Compound; System; Method; Remark; Lowest segregation energy relative to the same kind of site in bulk CuAl2 (negative if bound) [eV]
substitutional Al on Cu sites at the θ-CuAl2 (101)[010] symmetric tilt boundary; 1.08 solutes per nm² of boundary; r2SCAN meta-GGA; "not checked against measurements; a lower structure of the clean boundary exists; the solute's site lies off the boundary plane"; -0.02